Computed values

HSE06-D3(BJ)//r2SCAN+rVV10 run on amorphous Al₂O₃ with 7.2 OH/nm², reaction O-H* + MoOCl4 → O-MoOCl3* + HCl at a full inhibitor layer of (dimethylamino)trimethylsilane (bound by SiMe3(NMe2) + H* → SiC3H9* + C2H7N; 2.7 per nm²), lateral cell area: 1.11 nm² (remark: not checked against measurements; one patch of a glass that a learned potential made; the slab has a lower form) finished: transition-state energy (relative to the separated reactants) = 0.53 eV, activation barrier (from the adsorbed state) = 1.40 eV, shift of the transition-state energy by the inhibitor (inhibited less uninhibited surface, each at its best site) = 1.91 eV, reaction energy (from the separated reactants to the adsorbed products) = 0.32 eV, reaction energy (from the separated reactants to the separated products) = 0.22 eV
r2SCAN+rVV10 run on W(110), with half a layer of O in threefold hollows (2×1), reaction Hf(NMe2)4 → C8H23HfN4* + H* (by C-H scission, on the surface's metal atoms; Hf(NMe2)4 = tetrakis(dimethylamido)hafnium), 1.13 nm² cell (remark: this method missed its lab check on barriers) finished: transition-state energy (relative to the separated reactants) = -2.40 eV
HSE06-D3(BJ)//r2SCAN+rVV10 run on amorphous HfO₂ with 6.7 OH/nm², reaction O-H* + HfCp(NMe2)3 → O-Hf(C5H5)(NMe2)2* + HNMe2 (HfCp(NMe2)3 = (cyclopentadienyl)tris(dimethylamido)hafnium) at a full inhibitor layer of 3-hexyne (bound by hexyne + H* → C6H11*; 2.5 per nm²), lateral cell area: 1.19 nm² (remark: not checked against measurements; a surface atom is drawn up, over an unknown barrier; an unconfirmed saddle; one patch of a glass that a learned potential made) finished: transition-state energy (relative to the separated reactants) = 1.55 eV, activation barrier (from the adsorbed state) = 2.35 eV, shift of the transition-state energy by the inhibitor (inhibited less uninhibited surface, each at its best site) = 3.30 eV
optB88-vdW//r2SCAN+rVV10 run on clean (0001) surface of ruthenium, reaction Ru(tmm)(CO)3 → Ru(tmm)(CO)2* + CO* (Ru(tmm)(CO)3 = tricarbonyl(trimethylenemethane)ruthenium) at a full inhibitor layer of ethanethiol (bound by EtSH → C2H5S* + ½ H2; 6.3 per nm²), less one molecule per cell,, lateral cell area: 1.57 nm² (remark: not checked against measurements; the inhibitors move aside, over an unknown barrier; the top may be a constrained point on the way into the layer) finished: transition-state energy (relative to the separated reactants) = 1.57 eV, shift of the transition-state energy by the inhibitor (inhibited less uninhibited surface, each at its best site) = 4.72 eV
HSE06-D3(BJ)//r2SCAN+rVV10 run on amorphous SiO₂ with 4.1 OH/nm², reaction O-H* + Hf(NMe2)4 → O-Hf(NMe2)3* + HNMe2 (Hf(NMe2)4 = tetrakis(dimethylamido)hafnium) at a full inhibitor layer of pivalic acid (bound by tBuCOOH + OH* → C5H9O2* + H2O; 2.8 per nm²), lateral cell area: 1.45 nm² (remark: not checked against measurements; an unconfirmed saddle; one patch of a glass that a learned potential made; the slab has a lower form) finished: transition-state energy (relative to the separated reactants) = -0.23 eV, activation barrier (from the adsorbed state) = 0.53 eV
rev-vdW-DF2//r2SCAN+rVV10 run on clean (0001) surface of cobalt, reaction Ru(tmm)(CO)3 → Ru(tmm)(CO)2* + CO* (Ru(tmm)(CO)3 = tricarbonyl(trimethylenemethane)ruthenium), lateral cell area: 0.84 nm² (remark: r2SCAN+rVV10 missed its lab check on barriers) finished: transition-state energy (relative to the separated reactants) = -2.40 eV
optB88-vdW//r2SCAN+rVV10 run on clean (111) surface of copper, reaction Hf(OtBu)4 → C16H35HfO4* + H* (by C-H scission; Hf(OtBu)4 = tetrakis(tert-butoxo)hafnium) at a full inhibitor layer of 3-hexyne (bound by hexyne → C6H9* + ½ H2; 2.7 per nm²), lateral cell area: 1.48 nm² (remark: not checked against measurements; the inhibitors move aside, over an unknown barrier) finished: transition-state energy (relative to the separated reactants) = 1.30 eV, activation barrier (from the adsorbed state) = 2.68 eV, shift of the transition-state energy by the inhibitor (inhibited less uninhibited surface, each at its best site) = 1.14 eV, reaction energy (from the separated reactants to the adsorbed products) = 0.41 eV
optB88-vdW//r2SCAN+rVV10 run on amorphous Si₃N₄ film surface with NH₂ and NH site densities of 4.3 and 4.3 nm⁻², respectively, reaction [C11H19O2]* + MoCl5 → Cl* + [C11H19O2]MoCl4 at a full inhibitor layer of 2,2,6,6-tetramethyl-3,5-heptanedione (enol) (bound by Hthd + NH2* → C11H19O2* + NH3; 1.7 per nm²), lateral cell area: 1.16 nm² (remark: not checked against measurements; a structure isn't fully relaxed; from a constrained structure, not a true saddle; its edge-sharing tetrahedra may be unusually reactive; one patch of a glass that a learned potential made; the slab has a lower form) finished: transition-state energy (relative to the separated reactants) = 4.35 eV
HSE06-D3(BJ)//r2SCAN+rVV10 run on hydroxylated m-ZrO₂(1̄11) with 4.5 bridging OH/nm², reaction O-[C3H9Si]* + Hf(NMe2)4 → O-Hf(NMe2)3* + [C3H9Si]NMe2 (Hf(NMe2)4 = tetrakis(dimethylamido)hafnium) at a full inhibitor layer of (dimethylamino)trimethylsilane (bound by SiMe3(NMe2) + H* → SiC3H9* + C2H7N; 3.0 per nm²), lateral cell area: 1.33 nm² (remark: not checked against measurements; from a constrained structure, not a true saddle) finished: transition-state energy (relative to the separated reactants) = 3.39 eV, activation barrier (from the adsorbed state) = 4.17 eV
r2SCAN+rVV10 run on pristine TiN(100), reaction BuCHCH2 → C6H11* + H* (by C-H scission, on the surface's metal atoms; BuCHCH2 = 1-hexene), lateral cell area: 1.16 nm² (remark: this method missed its lab check on barriers) finished: transition-state energy (relative to the separated reactants) = 0.47 eV
optB88-vdW//r2SCAN+rVV10 run on bare TiSi₂(001) in the C54 phase, reaction Hf(NMe2)4 → C8H23HfN4* + H* (by C-H scission; Hf(NMe2)4 = tetrakis(dimethylamido)hafnium) at a full inhibitor layer of aniline (bound by aniline → C6H6N* + H*; 4.5 per nm²), lateral cell area: 1.57 nm² (remark: not checked against measurements; a higher saddle may lie on the way; the inhibitors move aside, over an unknown barrier; the slab has a lower form) finished: transition-state energy (relative to the separated reactants) = 2.04 eV, activation barrier (from the adsorbed state) = 2.88 eV, shift of the transition-state energy by the inhibitor (inhibited less uninhibited surface, each at its best site) = 4.34 eV
r2SCAN+rVV10 run on amorphous SiOCN (hydrogen content 11 at.%, cell composition Si₄₀O₄₀N₁₈C₁₀H₁₄), reaction Si-O + HF → Si-F + H-O of one molecule with one Si-O bond, lowest identified by screening such bonds (remark: barely checked against measurements; the glass is a bond-switching model; probably about 0.2 eV too low, to judge by coupled cluster on molecules) finished: transition-state energy (relative to the free gas and the empty glass) = 0.09 eV
rev-vdW-DF2 on r2SCAN+rVV10 geometries run on BPSG dielectric containing three boron and two phosphorus atoms per 14 silicon atoms (represented by Si₂₈B₆P₄O₇₅), reaction P-O + NH3 → P-NH2 + H-O of one molecule with one P-O bond, attack on P in one PO4 unit, breaking a representative 1.56 Å bond to the O that bridges 1 P and 1 Si at 151° (remark: barely checked against measurements; the glass is a bond-switching model; probably about 0.2 eV too low, to judge by coupled cluster on molecules; the highest of 2 saddles; the H passes by way of another atom; a higher saddle may lie on the way) finished: transition-state energy (relative to the free gas and the empty glass) = 1.41 eV, activation barrier (from the molecule's lowest state beside the bond) = 1.72 eV
RPBE//r2SCAN+rVV10 run on disordered RuO₂ layer on Ru(0001), with 3.8 OH per nm² (a model of ruthenium's native oxide), reaction MoF6 → MoF5* + F*, lateral cell area: 1.57 nm² (remark: r2SCAN+rVV10 missed its lab check on barriers; a lower path may exist; a structure isn't fully relaxed; its electronic state is in doubt; one patch of a glass that a learned potential made; the saddle may be that of another motion) finished: transition-state energy (relative to the separated reactants) = 0.71 eV
r2SCAN+rVV10 run on clean (110) surface of molybdenum, reaction Mo-[C5H13O2Si]* + MoO2Cl2 → Mo-MoOCl2(O[C5H13O2Si])* at a full inhibitor layer of trimethoxy(propyl)silane (bound by Si(nPr)(OMe)3 → SiC5H13O2* + CH2O* + ½ H2; 2.0 per nm²), lateral cell area: 1.54 nm² (remark: not checked against measurements; the top may be a constrained point on the way into the layer) finished: transition-state energy (relative to the separated reactants) = -0.77 eV